When monoclinic Sr₂ScRuO₆ [P2₁/c, no. 14] is calculated with DFT-PBE, the volume is 12.9 Å³ per atom.

When rhombohedral Ca₂PCl [R3̄m, no. 166] is calculated with evGW0, the calculated band gap is 3.06 eV.

When cubic CoS (cobalt(II) sulfide) [F4̄3m, no. 216] (transition: Néel) is calculated with r2SCAN fit to orders, the Curie-Weiss temperature by the fit to orders is -1103 K. Experimentally, CoS (P63/mmc) has a Curie-Weiss temperature of -632 K.

We ran r2SCAN+rVV10 on rhombohedral ordered Bi₂Te₁.₅Se₁.₅ [R3m, no. 160] and found that its net magnetic moment is 0.00 μB per atom.